Calculated properties

When Sn$_{3}$Ge$_{3}$Si$_{4}$ (No. 44) (biaxially strained by +1.5% in the (001) plane) is calculated with GGA-PBE, the volume is 26 Å³ per atom.
When Ga5AlSb6 (P3m1) (+1.5% biaxial strain in the (11-20) plane) is calculated with GGA-PBEsol, the volume is 29 Å³ per atom.
When CdHgTe$_{2}$ (No. 216) is calculated with Stillinger-Weber (force field), the volume is 34 Å³ per atom.
When TiPbS$_{3}$ (No. 221) is calculated with r²SCAN, the volume is 22 Å³ per atom.
When VInAg$_{2}$O$_{5}$ (No. 99) is calculated with GGA-PBE, the volume is 14 Å³ per atom.
When SnMoS3Se (P3m1) (at 3 GPa) is calculated with optB88-vdW, the volume is 20 Å³ per atom.
We ran r²SCAN on Nb2Ru3Co3 (P-4m2) and found that its volume is 13 Å³ per atom.
When Ti$_{2}$LaCaO$_{6}$ (No. 225) (at a pressure of 6 GPa) is calculated with SevenNet-0 (machine-learned potential), the volume is 12 Å³ per atom.